Calculated properties

Crystal	Symmetry	Case	Functional	Result
Ni2AuZn	I4/mmm	-	EV93	electronic DOS in a window of about ±0.4 eV centered on the Fermi energy 1.093 states/eV per atom
Ni4Co8PdPt3	P3m1	-	DFT (r2SCAN)	electronic DOS in a window of about ±0.4 eV centered on the Fermi energy 0.835 states/eV per atom; spin polarization around the Fermi energy -67.51 %; maximum local spin moment 1.945 μ_B
Co₂HfSiGe	#63	-	N12	electronic DOS in a window of about ±0.4 eV centered on the Fermi energy 0.617 states/eV per atom; mixing energy relative to Co₂HfSi₂ and Co₂HfGe₂ in the I4/mmm structure 0.862 meV per atom
TaWMo₂N₄	#5	neutral tungsten antisite on the molybdenum site (W_{Mo}) (site 2 of 2), 24-atom cell	HSEsol+SOC	electronic DOS in a window of about ±0.4 eV centered on the Fermi energy 0.414 states/eV per atom